KYF4 (No. 63) was studied in r2SCAN, where its net magnetic moment μ equals 0.00 Bohr magnetons per atom.